Computed values

r2SCAN meta-GGA run on La3NiCu3 (P-1), Fe atom occupying a Cu lattice site (next to 2 Cu), 1 out of 12 (remark: doubtful: the cells may differ in a second way, such as a distortion that only some of them made, so their differences needn't come from the stated change) finished: average bond length at the dopant site (2 nearest neighbors) = 2.400 Å
PET-OMat-S (machine-learned potential) run on L10 CoPt (P4/mmm), Ta substituting for Co, 1 in 16 finished: substitutional energy = -1.70 eV
r2SCAN meta-GGA run on antiperovskite Ba3SnO, Br atom occupying an O lattice site, 1 out of 8 finished: unit-cell parameter a = 5.550 Å, average bond length at the dopant site (6 nearest neighbors) = 3.069 Å, change in average atomic volume = 4.644 %
HSE06 hybrid DFT run on ZrNb2MoN4 (11-20) surface (P3m1), thickness t = 6.0 Å (remark: doubtful: it includes the strain energy of another functional's geometry) finished: surface energy σ = 2.22 J/m²